Calculated properties

| crystal | symmetry | system | theory | remark | result |
|---|---|---|---|---|---|
| MnFe$_2$PdPt$_2$ | P4mm, no. 99 | - | DFT-PBEsol | not the ground state | second-order elastic constant C$_{13}$ 165.8 GPa; second-order elastic constant C$_{33}$ 296.5 GPa; second-order elastic constant C$_{44}$ 115.1 GPa; maximum site-projected spin moment 3.706 μ_B; VRH Poisson's ratio 0.304; polycrystalline P-wave velocity 4.932 km s⁻¹ |
| YZnSn | P6$_3$/mmc, no. 194 | -0.5% isotropic strain within the (0001) plane | DFT (r2SCAN) | doubtful | energy difference ΔE with respect to the unstrained lattice 0.398 meV/atom |
| Rb$_2$MoOCl$_5$ | I4mm, no. 107 | - | OFR2 | doubtful | m$_e$* 2.02 m_0 |
| TaRh$_2$Al$_5$ | I4/mmm, no. 139 | under 6 GPa | DFT-PBEsol | - | N(E) within ~0.2 eV of E$_F$ 0.164 states/eV per atom; isotropic shear modulus μ (Hill approximation) 109.5 GPa; Young's modulus E in the Hill approximation 274.5 GPa; second-order elastic constant C$_{11}$ 316.6 GPa; second-order elastic constant C$_{12}$ 118.2 GPa; second-order elastic constant C$_{13}$ 131.3 GPa |
| Rh$_4$AuPb$_3$ | P4/mmm, no. 123 | - | BEEF-vdW | - | N(E) within ~0.2 eV of E$_F$ 0.463 states/eV per atom |
| Fe$_3$CoPdMn | P3m1, no. 156 | under 5 GPa | DFT (r2SCAN) | - | volume change -3.082 % |
| ZrGa3 | I4/mmm | - | SevenNet-0 (machine-learned potential) | - | second-order elastic constant C$_{44}$ 21.97 GPa; VRH Poisson's ratio 0.365; polycrystalline P-wave velocity 4.201 km s⁻¹; isotropic aggregate V$_S$ 1.935 km s⁻¹; Debye temperature from elastic constants 249.4 K |
| Ta$_5$Pd$_2$ | I4/mmm, no. 139 | - | mBEEF | - | N(E) within ~0.2 eV of E$_F$ 0.819 states/eV per atom |
| Au2AlGaSe4 | I-4 | - | rSCAN | - | average volume per atom 24.4 Å³ per atom |
| NbMoSeTe$_3$ | P$\bar{6}$m2, no. 187 | - | MS-PBEl | - | N(E) within ~0.4 eV of E$_F$ 0.545 states/eV per atom |
| LiS | P6$_3$/mmc, no. 194 | +3% isotropic strain within the (0001) plane | MN15 | - | computed direct gap E$_g$,dir 4.631 eV |
| LuTaN2O | P4mm | at 10 GPa | DFT-PBEsol | - | m$_e$* 0.20 m_0 |